Crystal  Space group  Case  Method  Remark  Surface energy [J/m2]  experimental value
VHfTaC3(1 0 0) slab  I4mm, #107  6.3 Å film  r²SCAN  -  3.3  -
ω-titanium(10-11) slab  -  20.5 Å film  spline MEAM (force field)  -  1.6  Ti (phase not stated): mean surface energy 1.7 J/m² (high temperature, printed temperature unit doubtful)
Ti5NbRu6  Immm  (001) surface, 19.5 Å film  r²SCAN+SOC  doubtful: it includes the strain energy of another functional's geometry  2.7  -
FeSi2 (iron disilicide)  P4/mmm, #123  (1 1 0) face, 5.7 Å film  r²SCAN  -  2.0  -
HfTiCu(1 1 0) slab  P4/nmm, #129  10.8 Å film  LDA  doubtful: it includes the strain energy of another functional's geometry  2.2  -
Rb2CdZn2S4  C2/m  (010) surface, 7.7 Å film  PET-OMat-S+D3(BJ) (machine-learned potential)  -  0.6  -
La3Mn2N5(1 0 0) slab  Immm, #71  3.6 Å film  BEEF-vdW  not the ground state; doubtful: it includes the strain energy of another functional's geometry  0.9  -
FeIr2Pd(11-20) slab  R-3m, #166  8.1 Å film  TM  doubtful: it includes the strain energy of another functional's geometry  3.0  -
YAl  Pm-3m  (110) surface, 7.6 Å film  r²SCAN  -  1.2  -
MnFeGe(0 1 0) slab  Pmmn, #59  3.8 Å film  HSE06  doubtful: it includes the strain energy of another functional's geometry  1.3  -
Hf2TaC2N(11-20) slab  P3m1, #156  8.0 Å film  r²SCAN+SOC  doubtful: it includes the strain energy of another functional's geometry  3.3  -
Mg2CdZn2S5  I-4m2  (100) surface, 3.9 Å film  r²SCAN+D3(BJ)-ATM  -  0.6  -
IrInO4(0 0 1) slab  P2_1/c, #14  10.5 Å film  r²SCAN+SOC  doubtful: it includes the strain energy of another functional's geometry  1.5  -
SrAuSn2  Cmcm  (001) surface, 7.0 Å film  r²SCAN  -  0.6  -
InGaAl3Sb5(0 1 0) slab  Imm2, #44  6.6 Å film  HSE06  -  0.6  -
NaRuBi2O6(0 0 1) slab  P2_1/c, #14  4.0 Å film  HSE06  not the ground state  0.7  -